Calculated properties

RPBE//r2SCAN+rVV10 predicts that the reaction H2(g) + Cl* → H* + HCl(g) (exchange with a surface group; the two bonds swap partners) at a surface Si atom on Cl-covered Si(001)-2×1, strained by +1.5% in its plane (2.44 nm² cell) (remark: not checked against measurements) has an adsorption energy before reaction, E(adsorbed) − E(separated) of 0.01 eV, a reaction energy from separated reactants to separated products of 0.52 eV, a product-complex energy relative to the separated reactants (products adsorbed, not yet desorbed) of 0.56 eV and a product desorption energy of -0.05 eV. ωB97M-V//r2SCAN+rVV10 gives the etch step (*O)2SiF2 + CF2(g) → (*O)SiF2-CF2-*O (CF2 inserting into the Si-O back bond; once the site has reacted with 1 HF) on α-cristobalite SiO2(101) with 4.9 single silanols per nm² (1.63 nm² cell) (remark: not checked against measurements) an E_ads of the reactant prior to reaction (more negative = stronger binding) of -0.34 eV and an E(product) − E(separated reactants) of -0.80 eV.